First-principles data

Compound; Space group; System; Method; Result; experiment
Rh15Ni8CuO32; No. 8; -; r2SCAN+U; "volumetric mass density 7.01 g/cm^3; formation energy with respect to competing phases 58 meV per atom"; -
afwillite (Ca3Si2O6(OH)2·2H2O); -; -; DFT (r2SCAN); "volumetric mass density 2.67 g/cm^3; formation energy with respect to competing phases -3 meV per atom; atomisation energy per atom 5.11 eV per atom"; density 2.62 g/cm³ (afwillite)
PtCo3; No. 221; -; DFT (r2SCAN); "volumetric mass density 12.65 g/cm^3; formation energy with respect to competing phases 33 meV per atom; atomisation energy per atom 5.05 eV per atom; total density of states (TDOS) at EF 0.61 per eV per atom"; -
NiTiAs2; No. 164; -; DFT (r2SCAN); "volumetric mass density 6.85 g/cm^3; formation energy with respect to competing phases 23 meV per atom; atomisation energy per atom 4.44 eV per atom; total density of states (TDOS) at EF 0.57 per eV per atom"; -
CrNb8Lu7C16; No. 2; -; DFT (r2SCAN); "volumetric mass density 9.35 g/cm^3; formation energy with respect to competing phases 34 meV per atom; atomisation energy per atom 7.07 eV per atom; total density of states (TDOS) at EF 0.14 per eV per atom"; -
MgCu2SiTeSe3; No. 31; -; r2SCAN+rVV10; "volumetric mass density 4.90 g/cm^3; formation energy with respect to competing phases 57 meV per atom; atomisation energy per atom 3.73 eV per atom"; -
TaTiSe; No. 129; -; vdW-DF-cx; "volumetric mass density 9.51 g/cm^3; formation energy with respect to competing phases 42 meV per atom; total density of states (TDOS) at EF 0.58 per eV per atom"; -
Y2Br3; C2/m; -; vdW-DF3-opt2; "volumetric mass density 4.78 g/cm^3; formation energy with respect to competing phases -27 meV per atom"; -
In3PS3; No. 31; -; r2SCAN+rVV10; "volumetric mass density 4.27 g/cm^3; formation energy with respect to competing phases 59 meV per atom; atomisation energy per atom 3.55 eV per atom"; In3PS3 (cubic): density 4.99 g/cm³
Li2Mg2Cu; R-3m; -; DFT (r2SCAN); "volumetric mass density 2.42 g/cm^3; formation energy with respect to competing phases 15 meV per atom; atomisation energy per atom 2.15 eV per atom; total density of states (TDOS) at EF 0.36 per eV per atom"; -
orthorhombic Ta2Bi2CaO9; -; -; DFT (r2SCAN); "volumetric mass density 8.54 g/cm^3; formation energy with respect to competing phases -25 meV per atom; atomisation energy per atom 6.02 eV per atom"; -
rhombohedral Sb; No. 166; no spin; r2SCAN+rVV10; "volumetric mass density 6.59 g/cm^3; atomisation energy per atom 2.80 eV per atom; total density of states (TDOS) at EF 0.074 per eV per atom"; Sb (rhombohedral, R-3m): density 6.7 g/cm³ (293 K), cohesive energy 2.75 eV per atom
perovskite UKO3; -; -; DFT (r2SCAN); "volumetric mass density 6.77 g/cm^3; formation energy with respect to competing phases -68 meV per atom; atomisation energy per atom 6.17 eV per atom"; -
Hf2Sb2H; No. 12; -; DFT (r2SCAN); "volumetric mass density 10.57 g/cm^3; formation energy with respect to competing phases 2 meV per atom; atomisation energy per atom 4.64 eV per atom; total density of states (TDOS) at EF 0.32 per eV per atom"; -
FeZrGe2; No. 64; -; DFT (r2SCAN); "volumetric mass density 7.65 g/cm^3; formation energy with respect to competing phases 14 meV per atom; atomisation energy per atom 5.00 eV per atom; total density of states (TDOS) at EF 0.40 per eV per atom"; -
La2AlRuO6; R-3; -; DFT (r2SCAN); "volumetric mass density 7.10 g/cm^3; atomisation energy per atom 6.45 eV per atom"; -
orthorhombic MgGeN2; -; -; r2SCAN+rVV10; "volumetric mass density 4.44 g/cm^3; formation energy with respect to competing phases -258 meV per atom; atomisation energy per atom 4.66 eV per atom"; density 4.41 g/cm³ (X-ray density, X-ray powder diffraction)
GaIr16Si15; No. 8; -; DFT (r2SCAN); "volumetric mass density 13.10 g/cm^3; formation energy with respect to competing phases 8 meV per atom; atomisation energy per atom 6.55 eV per atom; total density of states (TDOS) at EF 0.40 per eV per atom"; -
MgLiRbO2; No. 12; no spin; DFT (r2SCAN); "volumetric mass density 3.45 g/cm^3; atomisation energy per atom 4.04 eV per atom"; -
GaBeCuSe3; No. 20; -; DFT (r2SCAN); "volumetric mass density 5.19 g/cm^3; formation energy with respect to competing phases 25 meV per atom; atomisation energy per atom 3.69 eV per atom"; -
Zn2TiGe; No. 123; -; DFT (r2SCAN); "volumetric mass density 7.10 g/cm^3; formation energy with respect to competing phases 25 meV per atom; atomisation energy per atom 3.18 eV per atom; total density of states (TDOS) at EF 0.28 per eV per atom"; -
Ag3K3As2; No. 166; -; r2SCAN+rVV10; "volumetric mass density 4.58 g/cm^3; formation energy with respect to competing phases -32 meV per atom; atomisation energy per atom 2.72 eV per atom"; -
ordered Mg0.5Cd0.5Te0.25Se0.75; No. 5; -; r2SCAN+rVV10; "volumetric mass density 4.61 g/cm^3; formation energy with respect to competing phases 49 meV per atom; atomisation energy per atom 3.11 eV per atom"; -
Bi8Ge7RuTe20; No. 8; -; r2SCAN+rVV10; "volumetric mass density 7.25 g/cm^3; formation energy with respect to competing phases 79 meV per atom; atomisation energy per atom 3.07 eV per atom"; -